Simulation summary

Mg2PtCd2 [Pn-3m] by r2SCAN meta-GGA => ρ_calc 6.60 g/cm3, energy above the convex hull of competing phases 109 meV per atom, cohesive energy 2.59 eV/atom, electronic density of states at the Fermi level N(EF) 0.21 per eV per atom
Na4ZnAs2 [R-3m] by r2SCAN+rVV10 => mean atomic volume 26.3 Å^3/atom
Na2LiCuSe2 [Ibam] by GGA-PBE => ρ_calc 3.85 g/cm3, energy above the convex hull of competing phases 15 meV per atom, cohesive energy 2.98 eV/atom
Zn2FeRuO6 [R3] by r2SCAN+U => ρ_calc 6.18 g/cm3, energy above the convex hull of competing phases 27 meV per atom
Eu2Ir2Si [C2/c] by r2SCAN meta-GGA => ρ_calc 11.29 g/cm3, energy above the convex hull of competing phases -15 meV per atom, cohesive energy 5.44 eV/atom, electronic density of states at the Fermi level N(EF) 0.98 per eV per atom
Tl2CdSnTe4 [I-42m], temperature: 300, doping: 20 by a constant relaxation time in r2SCAN with spin-orbit coupling => CRTA Seebeck coefficient α at an n-type carrier density of 10²⁰ cm⁻³ and 300 K -102 μV/K, S (p-type, 10²⁰ cm⁻³, 300 K, constant τ) 69 μV/K
Ba2PdTeO6 [Fm-3m] by r2SCAN meta-GGA => maximum atomic magnetic moment μ_max 1.15 μB, saturation magnetic polarisation Js 0.00 T, energy gain of the FM state over the most stable alternative spin configuration -174 meV per magnetic atom
beta-calcium tetraborate by evGW0 from r2SCAN => Eg^dir (evGW₀) 11.51 eV